{"compound": "gaseous WF4(OH)", "system": "name: tetrafluoro(hydroxo)tungsten", "method": "G0W0@ωB97X-D3(BJ)//ωB97X-D3(BJ)", "remark": "not checked against measurements", "E_B of occupied level 19 (numbered from the HOMO, degenerate levels grouped) [eV]": 37.9}
{"compound": "gaseous Co(CO)2(NO)(N2)", "system": "name: dicarbonyl(dinitrogen)(nitrosyl)cobalt", "method": "G0W0@ωB97X-D3(BJ)//ωB97X-D3(BJ)", "remark": "not checked against measurements; spin-contaminated", "E_B of occupied level 19 (numbered from the HOMO, degenerate levels grouped) [eV]": 20.2, "E_B of occupied level 20 (numbered from the HOMO, degenerate levels grouped) [eV]": 20.7, "E_B of occupied level 21 (numbered from the HOMO, degenerate levels grouped) [eV]": 22.2, "E_B of occupied level 22 (numbered from the HOMO, degenerate levels grouped) [eV]": 35.2, "E_B of occupied level 23 (numbered from the HOMO, degenerate levels grouped) [eV]": 35.4, "E_B of occupied level 24 (numbered from the HOMO, degenerate levels grouped) [eV]": 35.8}
{"compound": "gaseous CoOF2", "system": "name: difluorooxocobalt", "method": "G0W0@ωB97X-D3(BJ)//ωB97X-D3(BJ)", "remark": "not checked against measurements", "E_B of occupied level 19 (numbered from the HOMO, degenerate levels grouped) [eV]": 30.0, "E_B of occupied level 20 (numbered from the HOMO, degenerate levels grouped) [eV]": 31.7, "E_B of occupied level 21 (numbered from the HOMO, degenerate levels grouped) [eV]": 36.3}
{"compound": "gaseous IrCp(CO)(OH2)", "system": "name: aqua(carbonyl)(cyclopentadienyl)iridium", "method": "G0W0@ωB97X-D3(BJ)//ωB97X-D3(BJ)", "remark": "not checked against measurements", "E_B of occupied level 19 (numbered from the HOMO, degenerate levels grouped) [eV]": 27.0, "E_B of occupied level 20 (numbered from the HOMO, degenerate levels grouped) [eV]": 32.8, "E_B of occupied level 21 (numbered from the HOMO, degenerate levels grouped) [eV]": 33.9}